DFT results

With DFT-r2SCAN, we obtain for a nearest-neighbor P_In–V_In pair in InP (charge -1) (remark: such values missed their lab check, which had only other elements; one k-point can split like atoms by about 0.3 eV) an initial-state ΔBE(P 2p) vs. defect-free crystal (single atom at r = 1.1 Å from defect center) of 0.18 eV, an initial-state ΔBE(P 2p) vs. defect-free crystal (single atom at r = 2.1 Å from defect center) of 2.72 eV, a ΔE_B(P 2p) relative to the perfect crystal (initial state, mean of 2 atoms 3.0 Å from the defect centre) of -0.77 eV, a ΔE_B(P 2p) relative to the perfect crystal (initial state, mean of 2 atoms 3.1 Å from the defect centre) of 0.62 eV, a ΔE_B(In 3d) relative to the perfect crystal (initial state, mean of 2 atoms 3.4 Å from the defect centre) of -0.02 eV and a ΔE_B(In 3d) relative to the perfect crystal (initial state, mean of 2 atoms 3.5 Å from the defect centre) of -0.16 eV.